At the transition-state theory on rev-vdW-DF2//r²SCAN+rVV10 level, the reaction Hf(NEtMe)4 → Hf(NEtMe)3* + NEtMe* (Hf(NEtMe)4 = tetrakis(ethylmethylamido)hafnium) at a full inhibitor layer of butylphosphonic acid (bound by BuPO3H2 → PC4H10O3* + ½ H2; 5.4 per nm²), less one molecule per cell, on Cu (111), bare (surface cell area 1.48 nm², p = 10 Pa) (remark: not checked against measurements; a surface atom is drawn up, over an unknown barrier; from a constrained structure, not a true saddle; the final products' energy is unknown; the inhibitors move aside, over an unknown barrier; the reference layer relaxed to a lower form; with estimated vibrations) shows a log10 of the net rate per site in s⁻¹ at 150 °C, ignoring competing reactions of -43.4, a log10 of the net rate per site in s⁻¹ at 250 °C, ignoring competing reactions of -36.2 and a log10 of the net rate per site in s⁻¹ at 350 °C, ignoring competing reactions of -31.3.
At the transition-state theory on optB88-vdW//r²SCAN+rVV10 level, the reaction [C2H3O]* + Ru(EtCp)2 → EtCp* + [C2H3O]Ru(EtCp)* (Ru(EtCp)2 = bis(ethylcyclopentadienyl)ruthenium) at a full inhibitor layer of acetic acid (bound by AcOH → C2H3O* + O* + ½ H2; 3.9 per nm²) on Mo (110), bare (surface cell area 1.54 nm², p = 10 Pa) (remark: not checked against measurements; a product has no bond to the surface, and might desorb; an unconfirmed saddle; its electronic state is in doubt; the product can fall back, so it assumes a further step that takes 1 s; with estimated vibrations) shows a log10 of the net rate per site in s⁻¹ at 150 °C, ignoring competing reactions of -22.5, a log10 of the net rate per site in s⁻¹ at 250 °C, ignoring competing reactions of -20.9 and a log10 of the net rate per site in s⁻¹ at 350 °C, ignoring competing reactions of -19.8.
At the transition-state theory on r²SCAN+rVV10 level, the reaction Ru(EtCp)2 → C14H17Ru* + H* (by C-H scission; Ru(EtCp)2 = bis(ethylcyclopentadienyl)ruthenium) at a full inhibitor layer of butanoic acid (bound by nPrCOOH → C4H7O2* + ½ H2; 6.3 per nm²) on Ru (0001), bare (surface cell area 1.57 nm², p = 10 Pa) (remark: not checked against measurements; a structure isn't fully relaxed; from a constrained structure, not a true saddle; the final products' energy is unknown; the inhibitors move aside, over an unknown barrier; with estimated vibrations) shows a log10 of the net rate per site in s⁻¹ at 150 °C, ignoring competing reactions of -43.3, a log10 of the net rate per site in s⁻¹ at 250 °C, ignoring competing reactions of -35.4 and a log10 of the net rate per site in s⁻¹ at 350 °C, ignoring competing reactions of -29.9.
According to transition-state theory on optB88-vdW//r²SCAN+rVV10, the reaction [S]* + HfCl4 → Cl* + [S]HfCl3* at a full inhibitor layer of butanethiol (bound by BuSH → C4H9* + S* + ½ H2; 2.7 per nm²) on W (110), bare (surface cell area 1.48 nm², p = 10 Pa) (remark: not checked against measurements; an unconfirmed saddle; the product can fall back, so it assumes a further step that takes 1 s; the top may be a constrained point on the way into the layer; with estimated vibrations) has a log10 of the net rate per site in s⁻¹ at 150 °C, ignoring competing reactions of -6.5, a log10 of the net rate per site in s⁻¹ at 250 °C, ignoring competing reactions of -7.9 and a log10 of the net rate per site in s⁻¹ at 350 °C, ignoring competing reactions of -8.9.
According to transition-state theory on rev-vdW-DF2//r²SCAN+rVV10, the reaction MoO2Br2 → MoO2Br* + Br* on a-Al₂O₃ slab with 7.2 surface OH per nm² (surface cell area 1.11 nm², p = 10 Pa) (remark: this method missed its lab check on sticking probabilities; includes a surface proton's move; one patch of a glass that a learned potential made; other bonds change too; the product can fall back, so it assumes a further step that takes 1 s; the slab has a lower form; with estimated vibrations) has a log10 of the net rate per site in s⁻¹ at 150 °C, ignoring competing reactions of -1.2, a log10 of the net rate per site in s⁻¹ at 250 °C, ignoring competing reactions of -2.6, a log10 of the net rate per site in s⁻¹ at 350 °C, ignoring competing reactions of -4.5 and a log10 of the net rate per site in s⁻¹ at 450 °C, ignoring competing reactions of -5.8.
According to transition-state theory on rev-vdW-DF2//r²SCAN+rVV10, the reaction [C4H9S]* + Hf(NMe2)4 → NMe2* + [C4H9S]Hf(NMe2)3 (Hf(NMe2)4 = tetrakis(dimethylamido)hafnium) at a full inhibitor layer of butanethiol (bound by BuSH → C4H9S* + H*; 5.1 per nm²), less one molecule per cell, on bare TiSi₂ (C54) (001) (surface cell area 1.57 nm², p = 10 Pa) (remark: not checked against measurements; from a constrained structure, not a true saddle; the slab has a lower form; the true top may be higher; with estimated vibrations) has a log10 of the net rate per site in s⁻¹ at 150 °C, ignoring competing reactions of -29.5, a log10 of the net rate per site in s⁻¹ at 250 °C, ignoring competing reactions of -25.2 and a log10 of the net rate per site in s⁻¹ at 350 °C, ignoring competing reactions of -22.3.
At the transition-state theory on rev-vdW-DF2//r²SCAN+rVV10 level, the reaction N-H* + HfCp2Me2 → N-Hf(C5H5)2Me* + CH4 (HfCp2Me2 = bis(cyclopentadienyl)dimethylhafnium) on a-Si₃N₄ surface bearing 4.3 NH₂ groups and 4.3 NH groups per nm² (surface cell area 1.16 nm², p = 10 Pa) (remark: this method missed its lab check on sticking probabilities; its edge-sharing tetrahedra may be unusually reactive; one patch of a glass that a learned potential made; the slab has a lower form) shows a log10 of the net rate per site in s⁻¹ at 150 °C, ignoring competing reactions of -5.4, a log10 of the net rate per site in s⁻¹ at 250 °C, ignoring competing reactions of -5.0, a log10 of the net rate per site in s⁻¹ at 350 °C, ignoring competing reactions of -4.6 and a log10 of the net rate per site in s⁻¹ at 450 °C, ignoring competing reactions of -4.4.
According to transition-state theory on ωB97M-V//r²SCAN+rVV10, the reaction O-H* + SiH(NMe2)3 → O-Si(NMe2)3* + H2 (SiH(NMe2)3 = tris(dimethylamino)silane) on amorphous SiO2 with 4.1 OH per nm² (1.45 nm² cell, gas at 10 Pa) (remark: r2SCAN+rVV10 missed its lab check on sticking probabilities; one patch of a glass that a learned potential made; the slab has a lower form; with estimated vibrations) has a log10 of the net rate per site in s⁻¹ at 150 °C, ignoring competing reactions of -8.8, a log10 of the net rate per site in s⁻¹ at 250 °C, ignoring competing reactions of -7.8, a log10 of the net rate per site in s⁻¹ at 350 °C, ignoring competing reactions of -7.1 and a log10 of the net rate per site in s⁻¹ at 450 °C, ignoring competing reactions of -6.6.